{"formula": "gas-phase reaction ZrCl4(py) → ZrCl4 + pyridine", "case": "py: pyridine", "xc": "PBE0-D3(BJ)", "d(Zr-N) to the leaving ligand in the reactant [Å]": 2.453, "total WMBO to the leaving ligand": 0.30, "relaxed bond force constant k_relaxed for the bond that dissociates [N/m]": 77, "Bader charge of the leaving ligand in the reactant [e]": 0.07, "De to unrelaxed fragments [kJ/mol]": 134}
{"formula": "gas-phase reaction Zr(NHEt)(NMe2)3 → Zr(NMe2)3 + NHEt", "xc": "PBE0-D3(BJ)", "d(Zr-N) to the leaving ligand in the reactant [Å]": 2.063, "total WMBO to the leaving ligand": 0.94, "relaxed bond force constant k_relaxed for the bond that dissociates [N/m]": 265, "Bader charge of the leaving ligand in the reactant [e]": -0.62, "De to unrelaxed fragments [kJ/mol]": 411}